{"compound": "Ir2CuZn5", "space_group": "I4/mmm", "system": "substitutional In on the Zn site (next to 2 Cu, 4 Ir and 6 Zn), 1 in 20", "method": "HSE06", "density of electronic states g(E) within roughly 0.4 eV on either side of the Fermi level [states/eV per atom]": 0.289}
{"compound": "Sr3Zn3SiGe2", "space_group": "R32", "method": "GGA-PBEsol", "volume [Å^3/atom]": 24}
{"compound": "Ba4N2F", "space_group": "R-3m", "system": "substitutional C on the N site, 1 in 8", "method": "r²SCAN", "substitution energy E_sub [eV]": 3.0}
{"compound": "MoCr (311)", "space_group": "Fd-3m", "system": "5.4 Å film", "method": "mBEEF", "E_vac − EF [eV]": 4.0}
{"compound": "KIrS2", "space_group": "R-3m", "system": "(11-20) surface, 7.4 Å film", "method": "optB86b-vdW", "remark": "doubtful: it includes the strain energy of another functional's geometry", "γ_surf [J m-2]": 1.1}
{"compound": "YbPdZn", "system": "slab cut parallel to the (001) plane, about 8 Å thick, with La for the outermost Yb", "method": "r²SCAN", "E_vac − EF [eV]": 2.6}
{"compound": "Y4Zr4Bi3Sb", "space_group": "Amm2", "method": "r²SCAN", "average distance from Bi to its 9 nearest neighbors [Å]": 3.147}
{"compound": "Fe3Ir", "space_group": "R-3m", "system": "neutral Fe vacancy, 32-atom cell, Fe-rich", "method": "r²SCAN", "defect formation energy [eV]": 2.1}
{"compound": "Ti3Fe2Zn", "space_group": "P4/mmm", "method": "MS-PBEl", "density of electronic states g(E) within roughly 0.4 eV on either side of the Fermi level [states/eV per atom]": 0.454}
{"compound": "Zr2Ti2Cr3N7", "space_group": "R3m", "method": "r²SCAN", "E_f [eV per atom]": -1.4}
{"compound": "ZrV3N4", "space_group": "Pm-3m", "method": "GGA-PBEsol", "E_f [eV per atom]": -1.3}
{"compound": "RhCu4Al5", "system": "(110) film, about 9 Å thick ({310} on the underlying cubic axes), with Co for the outermost Cu", "method": "MGGAC", "density of electronic states g(E) within roughly 0.2 eV on either side of the Fermi level [states/eV per atom]": 0.409, "spin polarization P close to the Fermi level [%]": -21.60}